Task: estimate the r2SCAN and r2SCAN+rVV10 result for Se3S2 (space group Cc).
Answer: refractive index nb (E ∥ b) 1.994, refractive index n for polarisation along θ = 51° from z, φ = 180° from x 2.344 and refractive index n for polarisation along θ = 39° from z, φ = 0° from x 2.548